| compound | symmetry | system | theory | remark | result | observed |
|---|---|---|---|---|---|---|
| NiCoFe₂ | R3m | - | DFT (PBE) | - | cell volume per atom 11.4 Å^3/atom | - |
| ordered Zr₀.₂₅Ti₀.₇₅O₂ | C2/m | at a pressure of 3 GPa | DFT (PBE) | - | cell volume per atom 11.1 Å^3/atom | - |
| Cs2NaAlH6 | Fm-3m | - | revPBE | - | heat of formation -0.15 eV per atom | - |
| ordered AlSe₀.₅S₀.₅ | - | 2D form | DFT-LDA | - | electron affinity (EA) 4.06 eV | - |
| MnPdPtCo | Pmmm | - | LDA (VWN) | not the ground state | average DOS within approximately ±0.2 eV of the Fermi level 1.321 states/eV per atom; mean Fermi velocity ⟨v_F⟩ 2.638 10⁵ m/s; spin polarisation in the vicinity of the Fermi level -27.57 %; maximum spin magnetic moment on a single atom 3.431 μB | - |
| CdAs | Fm3̄m | - | BLYP | doubtful: it includes the strain energy of another functional's geometry | E − E(Pbca) 239.7 meV/atom | - |
| ordered K₀.₅Na₀.₅H₂N | Pm | at a pressure of 3 GPa | DFT-LDA | - | cell volume per atom 9.4 Å^3/atom | - |
| HfTi₂PbS₆ | P4/mmm | - | SevenNet-0 (machine-learned potential) | doubtful: it relaxed to a cell whose proportions differ from the given one's by over 8% | G_Hill 16.26 GPa; Hill Young's modulus E_H 45.72 GPa; elastic stiffness c11 143.9 GPa; elastic stiffness c12 52.14 GPa; elastic stiffness c13 57.49 GPa; elastic stiffness c33 111.4 GPa | - |
| NbCrSe₄ | - | 2D form | DFT (PBEsol) | - | magnetic moment 0.41 Bohr magnetons per atom | - |
| rock-salt CsCl | Fm-3m | - | GW (G0W0 from PBE) | - | theoretical direct band gap 7.558 eV | CsCl (Pm-3m): band gap 8.4 eV (approximate, exciton absorption not clearly separated, optical absorption) |
| moschelite (mercury(I) iodide) | I4/mmm | -0.75% axial strain in the [100] direction | LAK | doubtful | directional harmonic mean hole mass ⟨1/m_h*⟩⁻¹ 0.603 m₀ | - |
| CoZnTe2 | P-3m1 | -1.5% uniaxial strain along [11-20] | PET-OMat-S (machine-learned potential) | - | cell volume per atom 20.5 Å^3/atom | - |